Computed values

G0W0 with spin-orbit coupling run on Be₂HfN₂ (P6₃/mmc, No. 194) finished: calculated band gap = 1.40 eV